According to DFT-HSE06, O-site Cl adjacent to O-site N in m-ZrO2 (remark: Cl_O–N_O(+5) may not be converged) has a metastable transition level above valence band (+5/+4) of 1.43 eV and a metastable transition level below conduction band (+5/+4) of 3.77 eV. According to DFT-HSE06, a random alloy of Ca2Ge0.375Si0.625O4 (#62) has a calculated band gap with spin-orbit coupling of 5.69 eV, a calculated least direct gap of 5.88 eV and a calculated gap bowing of 0.30 eV.